Computed values

Within DFT-r2SCAN, a neutral O-site vacancy in monoclinic MnZrO₄ (P2/c) is found to have a change of the net moment by a vacancy of 0.00 μB.
Within DFT-r2SCAN, a neutral O-site vacancy in tetragonal Pb₂HfO₆ (P4₂/mnm) is found to have a change of the net moment by a vacancy of 0.00 μB.
A neutral O-site vacancy in orthorhombic Pb₂RuIrO₇ (Imma) was studied in DFT-r2SCAN, where its change of the net moment by a vacancy equals 0.00 μB.
A neutral Sn-site vacancy in monoclinic MgSnI₄ (P2/m) was studied in DFT-r2SCAN, where its change of the net moment by a vacancy equals 0.00 μB.
A neutral N-site vacancy in monoclinic BaCeTiN₃ (P2₁/c) was studied in DFT-r2SCAN, where its change of the net moment by a vacancy equals 0.99 μB.
A neutral N-site vacancy in trigonal Al₃₈VN₃₉ (P31m) was studied in DFT-r2SCAN, where its change of the net moment by a vacancy equals 1 μB.
Within r²SCAN+rVV10, a neutral Te-site vacancy in tetragonal NaSr₂SbTe (P4/nmm) is found to have a change of the net moment by a vacancy of 0.00 μB.
Within DFT-r2SCAN, a neutral Se-site vacancy in monoclinic Rb₃Sc₃PoSe₅ (Cm) is found to have a change of the net moment by a vacancy of 1.15 μB.